First-principles data

formula & space group & case & functional & remark & result \\
\hline
excess Ni atom in non-crystalline InGaZnO4 & - & total charge +3, sample mean over the set of cells & r²SCAN+rVV10 on r²SCAN geometries & not checked against measurements; a learned potential made the glass; an electronic state is unsure; charge or spin leaves the guest in some cells & barrier for 10 Å migration out of its deepest site 2.89 eV \\
H-transfer step from adsorbed SiHF to the Pt(111) surface, SiHF* → SiF* + H* & - & - & r²SCAN+rVV10//rev-vdW-DF2 & not checked against measurements & ΔE of reaction with adsorbates at infinite separation -1.06 eV \\
Si2Cl6 on Ni/Si-terminated NiSi(111) with 5.2 preadsorbed Cl atoms/nm² & - & cell cross-section 1.16 nm^2 & optB88-vdW//rev-vdW-DF2 & the same calculation in rev-vdW-DF2 missed its lab check on clean surfaces & adsorption energy, with more negative values meaning stronger binding -0.67 eV; E_ads − E_ads(clean surface), positive if weaker 0.04 eV \\
GaN & - & B_Ga–In_Ga center, charge 0, C1 symmetry, atom: the defect's B, with 4 N as neighbours & DFT (r2SCAN) & the defect has a further local mode, which wasn't calculated & largest principal self-force constant with all other atoms frozen 18.2 eV/Å²; on-site IFC (intermediate axis, other atoms fixed) 15.6 eV/Å²; on-site IFC (softest axis, other atoms fixed) 14.3 eV/Å² \\
amorphous ternary oxide containing gallium and zinc in a mole ratio of 1 to 1 & - & O atom (bonded to 1 Ga and 2 Zn; to 1 Ga and 3 Zn without the defect; 2.98 Å from the defect) at an O vacancy (charge +2; the missing O was bonded to 1 Ga and 2 Zn; nearest metals Ga at 2.3 Å, Zn at 2.4 Å, Zn at 2.9 Å, Ga at 2.9 Å and Ga at 3.1 Å) & HSE06 on r²SCAN geometries & such values missed their lab check; a learned potential made the glass; the sign means little, as η is near 1 & ¹⁷O NMR quadrupolar coupling parameter C_Q 3.73 MHz \\
bare Si(100), with buckled dimers (p(2×2)) & - & one impact of a neutral 25 eV Kr atom, incident along the normal, on a line that passes 1.79 Å from Si at the top and 0.84 Å from Si 1.4 Å below the top, slab at 0 K & DFT (r2SCAN) & not checked against measurements; not converged with the k-mesh; one trajectory, not a mean & total-energy difference, final state (relaxed slab, departed species at rest) minus initial state (undisturbed slab, free projectile) 2.16 eV \\
amorphous ternary oxide containing gallium and zinc in a mole ratio of 1 to 2 & - & Ga atom (with a share of the trapped electrons; neighbours O at 1.89, 1.90 and 1.95 Å; nearest metal Zn at 2.34 Å; 1.94 Å from the defect) at an O vacancy (charge 0; the missing O was bonded to 2 Ga and 1 Zn; nearest metals Zn at 1.5 Å, Ga at 1.9 Å, Ga at 2.4 Å, Ga at 2.9 Å and Zn at 3.2 Å) & DFT (r2SCAN) & not checked against measurements; a learned potential made the glass; includes a lasting rearrangement of the glass; with the core hole its sign may differ & Ga 1s XPS binding energy shift (initial-state approximation) referenced to the mean of all Ga sites in the defect-free film -0.48 eV; initial-state Ga 1s core-level binding energy shift relative to the same atom in the defect-free structure -0.38 eV \\
TaN & P-6m2 & cleavage through a sheet of Pd on Ta sites in the (10-10) plane, WC-type structure, 2.95 Pd per nm² or 1 per 4 primitive cells of the plane, neutral cell, cut between atomic planes 1.70 Å apart, with N outermost on one side and Ta on the other & DFT (r2SCAN) & r2SCAN probably overstates the clean faces' magnetism & traction at a rigid opening displacement of 2.2 Å 2.54 GPa \\
a free-standing (-111) film of 6 cation layers cut from monoclinic (P21/c) Hf0.5Zr0.5O2 & - & Hf and Zr in alternate planes, with 2 H2O taken up on each face, doped with 2 N for O and 1 O vacancy per 44 Å² cell, dopants in the outermost cation layer at the face with the higher vacuum level before doping & LDA on r²SCAN+rVV10 geometries & the same calculation in r2SCAN+rVV10 missed its lab check & ΔE_seg referenced to the centre of the slab (negative favours segregation) -1.887 eV per N \\
amorphous HfOF2 (a-HfOF2) & - & reaction Hf* + 4 F* + 2 H2(g) → Hf vacancy + HfH2F2(g) + 2 HF(g) at a top Hf atom (originally bonded to 6 F), 1.39 nm^2 surface supercell & ωB97M-V//r²SCAN+rVV10 & r2SCAN+rVV10 missed its lab check on which materials etch; one site of one small amorphous model & overall reaction energy per removed atom 7.25 eV \\
(110) facet of MgF2 & - & ligand transfer F* + Ga(NMe2)3 → NMe2* + GaF(NMe2)2, which hands NMe2 to a top Mg atom (originally bonded to 5 F), 1.58 nm^2 surface supercell & r²SCAN+rVV10 & - & r(N-Mg) at the TS, bond formed 2.08 Å; r(Ga-F) at the TS, bond formed 1.92 Å; interatomic Ga-N distance in the activated complex (bond cleaved by the reaction) 3.06 Å; ν_imag of the transition state (lower bound) 60 1/cm \\
corundum (Al2O3) & - & point defect Ir_i, charge 0, spin 1/2, about C1 symmetry, nucleus: Ir with 5 O at 2.01 to 2.48 Å and 1 Al at 2.18 Å, part of the defect and with the most spin & DD-PBE0 on HSE06 geometries & transition-metal guests' couplings missed their lab check; this charge is never the stable one; much of the isotropic part may be the PAW potential's error; the PAW potential made test molecules' isotropic parts too large; the orbital term is left out, and may be large; the isotropic part lacks core polarization & A_iso(¹⁹³Ir) -229 MHz \\
(101) surface of α-cristobalite SiO2 with 4.9 Q³ silanols per nm² & - & reaction O-H* + Ge2H6 → O-GeH3* + GeH4 (first ligand exchange; GeH3 = germyl), slab area 1.63 nm² per cell & HSE06-D3(BJ)//r²SCAN+rVV10 with a ωB97M-V cluster correction & not checked against measurements & ΔE_ads of the pre-reaction complex (negative when bound) -0.42 eV; overall reaction energy ΔE (isolated reactants → isolated products) -0.11 eV; ΔE_rxn from separated reactants to products still adsorbed on the surface -0.39 eV; ΔE_des (gaseous product) 0.27 eV \\
protonolysis reaction IrF6(g) + H2O2(g) → Ir(OOH)F5(g) + HF(g) & - & - & PBE0-D3(BJ)//ωB97X-D3(BJ) & the same calculation in ωB97M-V missed its lab check on activation energies; strong spin-orbit coupling is left out & quartet-path enthalpy barrier at 298 K measured from the separated reactants 16.3 kJ mol⁻¹ \\
a-In–Ga–Zn–O with cation ratio In:Ga:Zn = 3:2:1 & - & Ga atom (bonded to 4 O; to 5 O without the defect; 3.04 Å from the defect) at interstitial H (charge +1; as a hydroxyl; nearest metals Ga at 2.3 Å, Zn at 2.5 Å, Ga at 2.7 Å, In at 2.7 Å and Ga at 3.0 Å) & DFT (r2SCAN) & not checked against measurements; a learned potential made the glass; without the cell's charged background, about 0.2 eV higher per unit of positive charge; with the core hole its sign may differ & Ga 1s XPS binding energy shift (initial-state approximation) referenced to the mean of all Ga sites in the defect-free film 0.11 eV; initial-state Ga 1s core-level binding energy shift relative to the same atom in the defect-free structure 0.04 eV \\
the intermediate in the aqueous cleavage of the Si-O bond of Si(OH)3-OAs(OH)2 (a cluster model of arsenic-doped oxide) by H2PO4⁻ & - & 3 further explicit waters, etchant at 1 mol/L, associative path; at this point: adduct & B3LYP-D4/C-PCM & - & distance between the central Si and the leaving O 1.771 Å \\
zinc-blende GaAs & F-43m & O on As's site next to Si on As's site, charge -1, spin 1/2, about C1 symmetry, nucleus: Ga with 4 As at 2.45 to 2.46 Å, 4.05 Å from the atom with the most spin, the lower in isotropic coupling's size of 2 such & r²SCAN on HSE06 geometries & this charge is never the stable one & net unpaired spin inside the atomic Voronoi polyhedron 0.025 electrons \\
an extra Mg atom in amorphous Si4O5N2 & - & mean over cells' lowest sites & r²SCAN+rVV10 on r²SCAN geometries & not checked against measurements; a learned potential made the glass & trap level E_t − E_v (+2/0) 1.80 eV \\
clean InAs(001) β2(2×4) & - & reaction SiH4(g) → SiH3* + H* (dissociative adsorption) at the two atoms of one dimer (bare As and bare As), at a top dimer, A_cell = 2.96 nm² & r²SCAN+rVV10 & - & transition-state interatomic distance of the Si–As bond made in the reaction 2.47 Å; transition-state interatomic distance of the H–As bond made in the reaction 1.82 Å; R(Si-H) in the transition-state geometry, bond broken 1.83 Å; lower bound on the magnitude of the imaginary frequency at the transition state 418 1/cm \\
a bilayer of α-In2Se3-type In2Te3 (fourfold side down) in AbBcA CbBaC stacking & - & sites lettered from the bottom, anions in capitals & optB86b-vdW & not checked against measurements; rough, as the gap is nearly or fully closed; a layer's own planes slip at some shifts, so it may keep its form only by symmetry & valence-band maximum (VBM) vs. vacuum above the slab -5.597 eV; conduction band minimum relative to the top vacuum level -5.561 eV \\
inward diffusion of C at the stepped Rh(211) surface & - & 1.4 C atoms/nm², from its most stable site on the surface to that up to 2.15 Å deep & r²SCAN+rVV10 on rescaled rev-vdW-DF2 geometries & the same calculation in rev-vdW-DF2 missed its lab check; the slab may have a lower magnetic state & zero-point-exclusive overall barrier height 1.55 eV \\
the reaction MoOCl4* → MoCl4* + O* on Mo(321) precovered with 7.2 CO per nm² & - & 1.11 nm² cell & RPBE//rev-vdW-DF2 & the layer rearranges into a higher form than its reference, and a lower one may exist; it may split as it lands; the saddle has no imaginary mode on a rigid slab; further bonds break past the saddle & E_a from the adsorbed reactant 0.22 eV \\
hydroxyl-covered hexagonal La2O3(0001) bearing 10.0 OH groups per square nanometer & - & C atom (bonded to 3 H and C) of intact adsorbed acetic acid, adsorption density 0.83 nm⁻² & r²SCAN on r²SCAN+rVV10 geometries & one of several forms of this termination; the surface is metastable, as it has a lower form; at best metastable, as a reacted form is lower; a bond of the surface opens & ground-state q_Bader(C) -0.01 e \\
InGaZnO4 & No. 10 & Al_Ga–F_i center, cation-ordered cell, M = 2 μB at charge +1, M = 1 μB at charge 0 & DD-r²SCAN & the same atoms are lower as another defect & trap level E_t − E_v (+1/0) 1.06 eV; donor ionization energy (+1/0) 3.03 eV \\